Calculated properties

| Crystal | Symmetry | System | Method | Remark | Result |
|---|---|---|---|---|---|
| C3N4 | Cmcm | - | r2SCAN+rVV10 with independent particles and HSE06's gap, where absorption reaches 1 per μm | by direct transitions alone, 0.98 eV above the indirect gap | photon energy at which the absorption coefficient reaches 1 μm⁻¹ 3.48 eV |
| cubic Lu-Cu-Ga compound LuCu4Ga | #216 | - | r2SCAN | - | average volume per atom 14.1 Å³/atom |
| hexagonal tantalum dihydride | #186 | - | r2SCAN | - | ρ 13.19 g/cc; DOS at the Fermi level 0.21 per eV per atom |
| orthorhombic K2NiS2 (potassium nickel sulfide) | #72 | - | r2SCAN+rVV10 | - | E_f -1.00 eV per atom |
| Fe3Ge | Pm-3m | - | r2SCAN, from the Fermi surface | - | mean free-carrier plasma frequency ω_pl 5.43 eV |
| AgBiSBr2 | Cmcm | - | r2SCAN+D4 | - | average volume per atom 26.0 Å³/atom |
| MgInCl3 | R3m | - | r2SCAN+rVV10 | - | E_f -1.72 eV per atom |
| SrC5 | Cmmm | - | r2SCAN | - | E_f -0.02 eV per atom |
| monoclinic RbSc5Te8 (rubidium scandium telluride) | #12 | - | HSE06 | - | calculated smallest direct band-gap energy E_g,dir 1.18 eV |
| LuIr2Be2 | I4/mmm | wavelength: 633, thickness: 10 | PBEsol | - | b* value 1; C* 3; integrated solar absorptance A_sol of an optically flat surface 40 %; T_vis (daylight, 10 nm thick film) 13 %; hyperbolic bandwidth 0.00 eV; polarization contrast in reflectance at 633 nm 3 points |
| orthorhombic Ga(NH2)F2 | #44 | - | HSE06+D3 | - | calculated band gap E_g 6.47 eV |
| orthorhombic Ba2TiSnO6 (barium titanium tin oxide) | #38 | - | HSE06 | - | calculated smallest direct band-gap energy E_g,dir 4.29 eV |